Simulation summary

orthorhombic Sc2Te3(001) surface (Fddd, #70), t_film = 18.2 Å by PET-OMAD-S (machine-learned potential) -> surface energy 0.40 J/m²
tetragonal Mg3La4Y(110) surface (P4/mmm, #123), t_film = 5.4 Å by HSEsol (remark: doubtful: it includes the strain energy of another functional's geometry) -> surface energy 0.84 J/m²
tetragonal HfTi2Al4(101) surface (I4/mmm, #139), t_film = 12.4 Å by PET-OMAD-S (machine-learned potential) -> surface energy 1.79 J/m²
monoclinic La2Mo2C3(010) surface (C2/m, #12), t_film = 5.1 Å by PBEsol -> surface energy 1.75 J/m²